Formula  Symmetry  Case  Theory  Remark  Result
SnSi3O8  R3m  -  HSE06@PBE  -  computed smallest direct gap 5.120 eV
orthorhombic Ba2 O6 Ti1 Zr1  Amm2  (001)-plane biaxial strain: -3%  rigid-ion Morse (force field)  doubtful  average volume per atom 13.3 Å³/atom
orthorhombic Cu1 Zr1  Cmcm  -  PBE  doubtful: it includes the strain energy of another functional's geometry  energy relative to the Cm phase 4.85 meV/atom
cubic Cl6 Sb1 Tl3  Fm3̄m  at p = 6 GPa  AM05  -  computed bandgap 0.00 eV